First-principles data

| formula | symmetry | theory | lowest optical phonon at the zone centre (negative if imaginary) [cm⁻¹] |
|---|---|---|---|
| Cu2CdZnO4 | P4/mmm | SevenNet-l3i5 (machine-learned potential) | 94.96 |
| tetragonal NaAg2PS4 | #121 | SevenNet-l3i5 (machine-learned potential) | 27.70 |